Calculated properties

When Sr2ZnTl2Sn (P3m1) is calculated with r2SCAN meta-GGA, the heat of formation is -0.46 eV atom⁻¹.

When AsIrS3 (Pnma) is calculated with r2SCAN+rVV10, the heat of formation is -0.40 eV atom⁻¹.

When AgBaBi (P6_3/mmc) is calculated with r2SCAN+rVV10, the heat of formation is -0.79 eV atom⁻¹.

We ran r2SCAN+rVV10 on Bi2Ni2S5 (Cmc21) and found that its heat of formation is -0.41 eV atom⁻¹.

We ran r2SCAN meta-GGA on BLiO4Si (I-4) and found that its heat of formation is -2.77 eV atom⁻¹.

We ran r2SCAN+rVV10 on Ag2Bi2O3 (P2_1/c) and found that its heat of formation is -0.88 eV atom⁻¹.

When Sc4B (P-6m2) is calculated with r2SCAN meta-GGA, the heat of formation is -0.26 eV atom⁻¹.

When TiSn3Sb5 (P-43n) is calculated with r2SCAN+rVV10, the heat of formation is -0.14 eV atom⁻¹.